formula; space group; case; experimental value; method; remark; result
anti-ThCr2Si2-type BiGd2O2; -; +2% equibiaxial strain in (001); -; HSE06; -; volume 21.5 Å³ per atom
Zn2AgMgS4; Ama2; -; -; mBEEF; -; density of states within about 0.4 eV of the Fermi level 0.392 states/eV per atom
HgMn5; Cmmm; -; -; GGA-PBEsol; -; bulk modulus 184 GPa
As2S7; P-1; -; -; rev-vdW-DF2; -; calculated smallest direct gap 0.964 eV
NiScO3; R3c; -; -; GGA-PBEsol; -; "density of states within about 0.2 eV of the Fermi level 0.287 states/eV per atom; spin polarisation near the Fermi level 8.20 %; shear modulus (Hill average) 64.08 GPa; Young's modulus (Hill average) 172.2 GPa; elastic constant C11 305.9 GPa; elastic constant C12 183.2 GPa"
gahnite (Al2ZnO4); -; [001]–[110] shear strain: +3%; -; r²SCAN; -; mean electron effective mass 0.37 electron masses
MnFe2Al3; P4/mmm; -; -; GGA-PBEsol; -; formation energy -0.33 eV per atom
La3Au2Pb4; C2/m; -; -; HSE06; -; formation energy -0.68 eV per atom
CrTaTi4C4; P3m1; -; -; GGA-PBEsol; -; "density of states within about 0.2 eV of the Fermi level 0.521 states/eV per atom; spin polarisation near the Fermi level -10.50 %"
Hf2SnS4Te2; P3m1; -; -; HSEsol; -; calculated band gap 0.00 eV
AlFe6Ge; P-6m2; AFM stacking of FM (0001) layers; -; GGA-PBEsol; -; volume 11.1 Å³ per atom
MoS2; Pa-3; pressurized to 2 GPa; -; PET-OMat-S (machine-learned potential); doubtful: it includes the strain energy of another functional's geometry; enthalpy relative to the octahedral (1T) structure 305.7 meV/atom
Ni; -; +1.5% equibiaxial strain in (110); unstrained Ni (Fm-3m): density 8.9 g/cm³ (fibre); GGA-PBEsol; -; "density 9.216 g/cm³; mean distance to the nearest neighbour 2.423 Å; shortest distance from Ni to its first shell of neighbours 2.423 Å; longest distance from Ni to its first shell of neighbours 2.484 Å; strain normal to the (110) plane -0.988 %"
Pt5Ru3; Cmmm; -; -; mBEEF; doubtful: it includes the strain energy of another functional's geometry; formation energy 0.04 eV per atom
L12 InNi3; -; spin-polarized, FM; -; LDA; -; "density of states within about 0.4 eV of the Fermi level 1.258 states/eV per atom; spin polarisation near the Fermi level -22.56 %; largest spin moment on one atom 0.217 μB"
Ba3SnS4; P4/mmm; -; -; r²SCAN; -; "lattice constant a 4.457 Å; lattice constant c 12.56 Å; density 4.383 g/cm³; mean distance to the nearest neighbour 3.057 Å"